{"compound": "mitrofanovite Pt₃Te₄", "system": "Cd incorporated on the Pt sublattice (Cd_Pt) (next to 3 Pt and 3 Te), substitution level 1/12", "method": "PBEsol", "mean density of states in a window of roughly ±0.4 eV centred on EF [states/eV per atom]": 0.358}
{"compound": "WCo₄Rh₄", "space_group": "Cm", "method": "r2SCAN", "mean density of states in a window of roughly ±0.4 eV centred on EF [states/eV per atom]": 0.914, "degree of spin polarisation around EF [%]": -48.05, "largest local spin magnetic moment μ_spin [Bohr magnetons]": 2.042}
{"compound": "Zr₄Ru₇Ge₆", "space_group": "Im3̄m", "method": "HSE06", "mean density of states in a window of roughly ±0.4 eV centred on EF [states/eV per atom]": 0.214}
{"compound": "Rh₃Al", "space_group": "I4/mmm", "method": "r2SCAN", "mean density of states in a window of roughly ±0.4 eV centred on EF [states/eV per atom]": 0.819}
{"compound": "Ca₂PtAuN", "space_group": "P4/mmm", "system": "S incorporated on the N sublattice (S_N), substitution level 1/8", "method": "EV93", "mean density of states in a window of roughly ±0.4 eV centred on EF [states/eV per atom]": 0.412}
{"compound": "BaCuSn", "space_group": "P6̄m2", "method": "r²SCAN+SOC", "mean density of states in a window of roughly ±0.4 eV centred on EF [states/eV per atom]": 0.663}
{"compound": "Ni₆SiSb", "space_group": "P4/mmm", "system": "Bi incorporated on the Si sublattice (Bi_Si), substitution level 1/4", "method": "r²SCAN+SOC", "mean density of states in a window of roughly ±0.4 eV centred on EF [states/eV per atom]": 0.671}
{"compound": "TiV₂Ir", "space_group": "F4̄3m", "system": "Nb incorporated on the vanadium sublattice (Nb_V) (next to 4 Ti and 4 V), substitution level 1/16", "method": "BEEF-vdW", "mean density of states in a window of roughly ±0.4 eV centred on EF [states/eV per atom]": 0.853}